{"compound": "clean Cu(111)", "system": "inhibitor layer of diethyl disulfide (bound by Et2S2 → 2 C2H5S*), 1.48 nm² cell", "method": "RPBE//r2SCAN+rVV10", "remark": "r2SCAN+rVV10 missed its lab check on layers' densities and losses", "reaction energy per molecule for raising the grafting density from 0 to 0.7 nm⁻² [eV]": -0.79}
{"compound": "amorphous HfO2 with 6.7×10¹⁴ OH/cm²", "system": "inhibitor layer of FC6H4NH2 (bound by FC6H4NH2 + OH* → C6H5NF* + H2O), 1.19 nm² cell", "method": "ωB97M-V//r2SCAN+rVV10", "remark": "r2SCAN+rVV10 missed its lab check on layers' densities and losses; one patch of a glass that a learned potential made", "reaction energy per molecule for raising the grafting density from 0 to 0.8 nm⁻² [eV]": 0.19}
{"compound": "0.50 ML O/W(110) in the (2×1) phase (3-fold hollow sites)", "system": "inhibitor layer of aniline (bound by aniline → C6H6N* + ½ H2), 1.70 nm² cell", "method": "RPBE//r2SCAN+rVV10", "remark": "r2SCAN+rVV10 missed its lab check on layers' densities and losses", "reaction energy per molecule for raising the grafting density from 0 to 0.6 nm⁻² [eV]": 0.32}
{"compound": "clean Ta(110)", "system": "inhibitor layer of aniline (bound by aniline → C6H6N* + ½ H2), 1.23 nm² cell", "method": "r2SCAN+rVV10", "remark": "this method missed its lab check on layers' densities and losses", "reaction energy per molecule for raising the grafting density from 0 to 0.8 nm⁻² [eV]": -4.14}
{"compound": "clean TiN(100)", "system": "inhibitor layer of 1-hexene (bound by BuCHCH2 → C6H11* + ½ H2), 1.78 nm² cell", "method": "r2SCAN+rVV10", "remark": "this method missed its lab check on layers' densities and losses; this layer may not form", "reaction energy per molecule for raising the grafting density from 0 to 0.6 nm⁻² [eV]": -0.74}
{"compound": "bare Rh(111)", "system": "inhibitor layer of (dimethylamino)trimethylsilane (bound by SiMe3(NMe2) → SiC5H14N* + ½ H2), 0.99 nm² cell", "method": "RPBE//r2SCAN+rVV10", "remark": "r2SCAN+rVV10 missed its lab check on layers' densities and losses; its electronic state is in doubt", "reaction energy per molecule for raising the grafting density from 0 to 1 nm⁻² [eV]": 0.94}